## Hg1 Pb1 Sr1 (space group P6_3/mmc)
r2SCAN results
fraction of incident solar radiation absorbed by a flat surface: 40 %
−ε1/ε2 at 300 nm: 0.28
300 nm reflectivity: 39 %
visible light transmission (VLT) at 10 nm film thickness: 24 %
reflectance difference between polarizations at 300 nm: 37 points
intermediate-to-maximum principal plasma frequency ratio: 1

## Lu5PtTe4 (space group R-3m)
r2SCAN+rVV10 results
fraction of incident solar radiation absorbed by a flat surface: 50 %

## Cd2 Ni1 Sr1 (space group Cmcm)
r2SCAN results
fraction of incident solar radiation absorbed by a flat surface: 36 %
−ε1/ε2 at 532 nm: 0.48
532 nm reflectivity: 59 %
visible light transmission (VLT) at 10 nm film thickness: 34 %
reflectance difference between polarizations at 532 nm: 16 points

## YTe2 (space group P4/nmm)
r2SCAN results
fraction of incident solar radiation absorbed by a flat surface: 53 %
−ε1/ε2 at 633 nm: 0.00
633 nm reflectivity: 28 %
visible light transmission (VLT) at 10 nm film thickness: 61 %

## antiperovskite Ni3GaC
r2SCAN results
fraction of incident solar radiation absorbed by a flat surface: 51 %
−ε1/ε2 at 532 nm: 0.00
532 nm reflectivity: 37 %
visible light transmission (VLT) at 10 nm film thickness: 42 %
reflectance difference between polarizations at 532 nm: 0 points

## C2 Cr1 Sc1 (space group P6_3/mmc)
r2SCAN results
fraction of incident solar radiation absorbed by a flat surface: 48 %
−ε1/ε2 at 800 nm: 0.00
800 nm reflectivity: 51 %
visible light transmission (VLT) at 10 nm film thickness: 38 %
reflectance difference between polarizations at 800 nm: 7 points
intermediate-to-maximum principal plasma frequency ratio: 0.65

## In7 Pd3 (space group Im-3m)
r2SCAN results
fraction of incident solar radiation absorbed by a flat surface: 32 %
−ε1/ε2 at 633 nm: 0.39
633 nm reflectivity: 68 %
visible light transmission (VLT) at 10 nm film thickness: 15 %
reflectance difference between polarizations at 633 nm: 0 points
intermediate-to-maximum principal plasma frequency ratio: 1

## Ba1 Ge2 In6 (space group P4/mmm)
r2SCAN results
fraction of incident solar radiation absorbed by a flat surface: 24 %
−ε1/ε2 at 532 nm: 0.88
532 nm reflectivity: 73 %
visible light transmission (VLT) at 10 nm film thickness: 16 %
reflectance difference between polarizations at 532 nm: 8 points

## Ag1 Zr2 (space group I4/mmm)
r2SCAN results
fraction of incident solar radiation absorbed by a flat surface: 41 %
−ε1/ε2 at 633 nm: 0.00
633 nm reflectivity: 58 %
visible light transmission (VLT) at 10 nm film thickness: 18 %
reflectance difference between polarizations at 633 nm: 1 points
mean interband contribution to Im ε between 800 and 2500 nm: 34.1

## Chevrel phase CdMo6Se8
r2SCAN results
fraction of incident solar radiation absorbed by a flat surface: 60 %
−ε1/ε2 at 633 nm: 0.00
633 nm reflectivity: 43 %
visible light transmission (VLT) at 10 nm film thickness: 28 %
reflectance difference between polarizations at 633 nm: 1 points
intermediate-to-maximum principal plasma frequency ratio: 0.97

## Al1 I1 Pd2 (space group I4/mmm)
r2SCAN results
fraction of incident solar radiation absorbed by a flat surface: 60 %
−ε1/ε2 at 633 nm: 0.00
633 nm reflectivity: 38 %
visible light transmission (VLT) at 10 nm film thickness: 48 %

## L12 Pd3Sn (space group Pm-3m)
r2SCAN results
fraction of incident solar radiation absorbed by a flat surface: 34 %
−ε1/ε2 at 633 nm: 0.37
633 nm reflectivity: 70 %
visible light transmission (VLT) at 10 nm film thickness: 16 %

## Ca2 Cu1 (space group Pnma)
r2SCAN+rVV10 results
fraction of incident solar radiation absorbed by a flat surface: 26 %
−ε1/ε2 at 633 nm: 1.71
633 nm reflectivity: 75 %

## Ir1 Sn2 (space group Fm-3m)
r2SCAN results
fraction of incident solar radiation absorbed by a flat surface: 41 %
−ε1/ε2 at 633 nm: 0.22
633 nm reflectivity: 49 %
visible light transmission (VLT) at 10 nm film thickness: 37 %
reflectance difference between polarizations at 633 nm: 0 points
mean interband contribution to Im ε between 800 and 2500 nm: 22.3

## Mg1 Pt1 Si1 (space group Pnma)
r2SCAN results
fraction of incident solar radiation absorbed by a flat surface: 36 %
−ε1/ε2 at 633 nm: 0.60
633 nm reflectivity: 66 %
visible light transmission (VLT) at 10 nm film thickness: 32 %
reflectance difference between polarizations at 633 nm: 11 points
intermediate-to-maximum principal plasma frequency ratio: 0.94

## Al1 Cu1 Li1 (space group P6_3/mmc)
r2SCAN results
fraction of incident solar radiation absorbed by a flat surface: 25 %
−ε1/ε2 at 250 nm: 1.59
250 nm reflectivity: 68 %
visible light transmission (VLT) at 10 nm film thickness: 34 %
reflectance difference between polarizations at 250 nm: 4 points
intermediate-to-maximum principal plasma frequency ratio: 0.92

## Cu2 Zn1 Zr1 (space group Fm-3m)
r2SCAN+rVV10 results
fraction of incident solar radiation absorbed by a flat surface: 48 %
−ε1/ε2 at 555 nm: 0.00
555 nm reflectivity: 37 %
visible light transmission (VLT) at 10 nm film thickness: 41 %
reflectance difference between polarizations at 555 nm: 0 points
intermediate-to-maximum principal plasma frequency ratio: 1

## Cd1 Pd2 Sr2 (space group Immm)
r2SCAN results
fraction of incident solar radiation absorbed by a flat surface: 42 %
−ε1/ε2 at 633 nm: 0.25
633 nm reflectivity: 47 %
visible light transmission (VLT) at 10 nm film thickness: 42 %
reflectance difference between polarizations at 633 nm: 22 points
mean interband contribution to Im ε between 800 and 2500 nm: 23.3

## B2 Ir1 V2 (space group P4/mbm)
r2SCAN results
fraction of incident solar radiation absorbed by a flat surface: 42 %
−ε1/ε2 at 633 nm: 0.00
633 nm reflectivity: 55 %
visible light transmission (VLT) at 10 nm film thickness: 19 %
reflectance difference between polarizations at 633 nm: 14 points
mean interband contribution to Im ε between 800 and 2500 nm: 43.8

## In4 Sr1 (space group I4/mmm)
r2SCAN results
fraction of incident solar radiation absorbed by a flat surface: 36 %
−ε1/ε2 at 633 nm: 0.01
633 nm reflectivity: 59 %
visible light transmission (VLT) at 10 nm film thickness: 14 %

## Al4 Cu5 Si1 (space group C2/m)
r2SCAN results
fraction of incident solar radiation absorbed by a flat surface: 34 %
−ε1/ε2 at 532 nm: 0.19
532 nm reflectivity: 61 %
visible light transmission (VLT) at 10 nm film thickness: 17 %
reflectance difference between polarizations at 532 nm: 7 points
intermediate-to-maximum principal plasma frequency ratio: 0.84

## Ca2 Mg1 Tl3 (space group P-3m1)
r2SCAN results
fraction of incident solar radiation absorbed by a flat surface: 22 %
−ε1/ε2 at 250 nm: 1.14
250 nm reflectivity: 58 %
visible light transmission (VLT) at 10 nm film thickness: 45 %

## Al1 C1 Ti3 (space group Pm-3m)
r2SCAN results
fraction of incident solar radiation absorbed by a flat surface: 50 %
−ε1/ε2 at 633 nm: 0.00
633 nm reflectivity: 49 %
visible light transmission (VLT) at 10 nm film thickness: 15 %
reflectance difference between polarizations at 633 nm: 0 points
intermediate-to-maximum principal plasma frequency ratio: 1

## Ge1 Hg2 Se1 (space group P-3m1)
r2SCAN+rVV10 results
fraction of incident solar radiation absorbed by a flat surface: 46 %
−ε1/ε2 at 633 nm: 0.28
633 nm reflectivity: 57 %

## Co1 Te6 Y2 (space group Amm2)
r2SCAN+rVV10 results
fraction of incident solar radiation absorbed by a flat surface: 50 %
−ε1/ε2 at 633 nm: 0.00
633 nm reflectivity: 41 %

## PbSnTe4 (space group P-3m1)
r2SCAN+rVV10 results
fraction of incident solar radiation absorbed by a flat surface: 41 %
−ε1/ε2 at 300 nm: 1.37
intermediate-to-maximum principal plasma frequency ratio: 0.98

## Ni1 Sc1 Si3 (space group Cmmm)
r2SCAN+rVV10 results
fraction of incident solar radiation absorbed by a flat surface: 46 %
−ε1/ε2 at 633 nm: 0.00
633 nm reflectivity: 52 %
reflectance difference between polarizations at 633 nm: 5 points

## Si1 Y1 Zn1 (space group P6_3/mmc)
r2SCAN results
fraction of incident solar radiation absorbed by a flat surface: 53 %
−ε1/ε2 at 633 nm: 0.00
633 nm reflectivity: 48 %
visible light transmission (VLT) at 10 nm film thickness: 26 %
reflectance difference between polarizations at 633 nm: 12 points
mean interband contribution to Im ε between 800 and 2500 nm: 8.0

## Cu2 Ge2 Sr1 (space group I4/mmm)
r2SCAN results
fraction of incident solar radiation absorbed by a flat surface: 44 %
−ε1/ε2 at 555 nm: 0.00
555 nm reflectivity: 38 %
visible light transmission (VLT) at 10 nm film thickness: 39 %
reflectance difference between polarizations at 555 nm: 14 points
intermediate-to-maximum principal plasma frequency ratio: 0.79

## C1 Hg3 N1 Sc3 (space group P3m1)
r2SCAN+rVV10 results
fraction of incident solar radiation absorbed by a flat surface: 45 %
−ε1/ε2 at 633 nm: 0.00
633 nm reflectivity: 54 %
reflectance difference between polarizations at 633 nm: 2 points

## Heusler Pd2ZrIn
r2SCAN results
fraction of incident solar radiation absorbed by a flat surface: 46 %
−ε1/ε2 at 633 nm: 0.00
633 nm reflectivity: 36 %
visible light transmission (VLT) at 10 nm film thickness: 37 %
reflectance difference between polarizations at 633 nm: 0 points
intermediate-to-maximum principal plasma frequency ratio: 1

## Ca2 Sr1 Tl3 (space group P4/mmm)
r2SCAN results
fraction of incident solar radiation absorbed by a flat surface: 27 %
−ε1/ε2 at 250 nm: 0.24
250 nm reflectivity: 39 %
visible light transmission (VLT) at 10 nm film thickness: 51 %